DFT results

| Compound | System | Theory | Remark | Adsorption energy (negative if bound) [eV] |
|---|---|---|---|---|
| HCOOH adsorbed on Si(100)-(2×1) with one OH and one H per dimer, all OH on the same side of the row | molecular adsorption, coverage 0.85 nm⁻² | r²SCAN+rVV10 | not checked against measurements; at best metastable, as a reacted form is lower in r2SCAN+rVV10 | -0.73 |
| Mo(CO)6 adsorbed on hydroxylated monoclinic ZrO2(-111), with 4.5 bridging OH per nm² | coverage 0.75 per nm², intact | HSE06-D3//r²SCAN+rVV10 | not checked against measurements | -0.83 |